Calculated properties

Calculations on WAs₂ (space group #205) with DFT (r2SCAN) yield an energy of formation of 0.6 eV per atom. With DFT-PBEsol, we obtain for Al3B2N3As2 (space group R3m) an energy of formation of -0.5 eV per atom. Calculations on Ag₂ZnSiO₄ (space group #12) with DFT-PBEsol yield an energy of formation of -1.4 eV per atom. Calculations on SbAl₄N₂As₃ (space group #119) with DFT (r2SCAN) yield an energy of formation of -0.4 eV per atom. Calculations on pentlandite-type Co₉Se₈ with DFT (r2SCAN) (remark: doubtful: it includes the strain energy of another functional's geometry) yield an energy of formation of -0.2 eV per atom. In experiments on it, the formation enthalpy is -617.6 kJ/mol (298.15 K, direct synthesis calorimetry). Calculations on SrBaAs (space group I4/mmm) with PET-OMat-S (machine-learned potential) yield an energy of formation of -0.8 eV per atom. With SCAN, we obtain for W5Cr4 (space group I4/mmm) (remark: doubtful: it includes the strain energy of another functional's geometry) an energy of formation of 0.1 eV per atom. With SevenNet-l3i5 (machine-learned potential), we obtain for rock-salt YC an energy of formation of -0.1 eV per atom. With rMS-RPBEl, we obtain for Mg₂MnCl₆ (space group #12) (FM spin arrangement) (remark: doubtful: it includes the strain energy of another functional's geometry) an energy of formation of -1.6 eV per atom. With DFT (LDA), we obtain for Sr₂AuZn (space group #11) (remark: doubtful: it includes the strain energy of another functional's geometry) an energy of formation of -0.4 eV per atom. With DFT-PBEsol, we obtain for PNi₂GaO₆ (space group #146) an energy of formation of -1.4 eV per atom. Calculations on Zr₂TiGe (space group #63) with DFT (r2SCAN) yield an energy of formation of -0.4 eV per atom.